First-principles data

[r2SCAN] Au3Sb (space group Pmmn): N(E_F) = 0.38 per eV per atom